DFT results

Within optB88-vdW//r2SCAN+rVV10, the reaction O-H* + SiHCl3 → O-SiHCl2* + HCl on amorphous SiO2 dried to 1.4 free OH per nm², with strained Si atoms exposed (lateral cell area: 1.45 nm²) (remark: r2SCAN+rVV10 missed its lab check on barriers; a higher saddle may lie on the way; one patch of a glass that a learned potential made; the slab has a lower form) is found to have an energy barrier with respect to the adsorbed state of 0.95 eV and a ΔE‡ relative to the separated reactants of 0.22 eV.

Within rev-vdW-DF2//r2SCAN+rVV10, the reaction Cl* + H* → HCl(g) (recombinative desorption) at neighbouring atoms of two dimers in one row (Si-Cl and Si-H) on otherwise clean silicon(001)-2×1, strained by +1.5% in-plane (2.44 nm² slab cell) (remark: r2SCAN+rVV10 missed its lab check on barriers; no saddle was found) is found to have a reaction barrier of 2.42 eV.